Simulation summary

AuSe<sub>2</sub>NbO<sub>7</sub> in Cmcm; vdW-DF-cx; calculated band gap 0.55 eV
B2 potassium iodide; r2SCAN; directionally averaged hole effective mass (harmonic mean) 0.850 m_e; modulus of rigidity (Hill average) 7.19 GPa; E<sub>Hill</sub> 18.55 GPa; elastic constant C<sub>11</sub> 36.40 GPa; elastic constant C<sub>12</sub> 3.94 GPa [lab value: KI (Fm-3m): shear modulus = 6.21 GPa, Young's modulus = 14 GPa]
niobium subcarbide (Nb<sub>2</sub>C) in P-3m1, +1% biaxial strain in the (0001) plane, other dimensions held; MACE-MPA-0 (machine-learned potential); softest optical mode frequency at q = 0 (negative if unstable) 146.5 cm^-1
MgCdSeTe in Pmm2, on the lattice of MgZnSeTe; PET-OMat-S (machine-learned potential) (remark: without LO-TO splitting); highest phonon wavenumber at q = 0 (without LO–TO splitting) 310 cm^-1
Ga<sub>3</sub>AlAs<sub>4</sub> in P3m1, -1.5% uniaxial strain along [0001]; GFN1-xTB (tight binding); V/N 23.2 Å^3/atom
MgZnSiGeO6 in R3, +0.5% uniaxial strain along [0001]; PBE; V/N 9.7 Å^3/atom
calcite-type vanadium borate, spins alternating (0001) planes; PBE; largest single-site spin moment (m<sub>max</sub>) 1.509 μ_B; ΔE with respect to the FM-initialized state 98.24 meV per V atom
TiNbN<sub>2</sub> in P4/mmm, -1.6% biaxial strain in the (001) plane; WC; V/N 9.8 Å^3/atom